Computed values

Co4Ag3Pd [R-3m] / PBE / net magnetic moment μ 0.90 μB per atom